Simulation summary

According to r2SCAN+U, La2FeAlO6 (R-3) (at 600 K) has a lattice contribution to the thermal conductivity along a within one grain of size 100 nm of 2.0 W/(m·K), a lattice thermal conductivity κ_L of an individual 100 nm crystallite along the b axis of 2.0 W/(m·K) and a κ_L along c in a single 100 nm grain of 2.2 W/(m·K).